First-principles data

M06-SX predicts that Ba2AlBiO6 (No. 225) has a theoretical energy band gap of 2.08 eV.
r²SCAN gives VPtGa(100) (No. 107) (9.7 Å thick film) a mean nearest-neighbor separation of 2.516 Å, a separation of the film's two opposite outermost atomic planes of 8.392 Å and a minimum atomic pair distance r_min of 2.224 Å.
SevenNet-0 (machine-learned potential) predicts that ScTiCo8Au2 (No. 115) has a mean atomic volume of 13.2 A^3/atom.
BEEF-vdW gives Ta4Nb4Ru (I4/mmm) a mean density of states in a window of roughly ±0.4 eV centred on EF of 1.042 states/eV per atom.
HSE gives the (010) surface of HgIn2PbCl4 (C2/m) (10.8 Å film) a mean nearest-neighbor separation of 2.889 Å, a separation of the film's two opposite outermost atomic planes of 9.468 Å and a minimum atomic pair distance r_min of 2.681 Å.
r2SCAN+SOC predicts that the neutral Vac_Se defect (site 1 of 3) in Zn3Se2Te (No. 21) (24-atom cell, μi = μi(pure element)) (remark: doubtful: it includes the strain energy of another functional's geometry) has a defect formation enthalpy ΔHf of 3.77 eV.
PET-OMat-S (machine-learned potential) gives Ti2MoCo2IrSi3 (No. 6) a ΔEf of -0.73 eV atom⁻¹.
r²SCAN gives a (0001) thin film of Au3Sb2 (thickness ≈ 8 Å, Ni substituted for the outermost Au) a theoretical energy band gap of 0.00 eV.